Computed values

alpha-Li3N (under biaxial strain of -1% in the (0001) plane) was studied in r2SCAN, where its energy difference ΔE with respect to the unstrained lattice equals 1.167 meV/atom and its mean in-plane normal stress in the tension-positive convention equals -1.740 GPa.
Within LDA, monoclinic PtNi7Si8 (Cm, #8) is found to have a calculated band gap of 0.00 eV.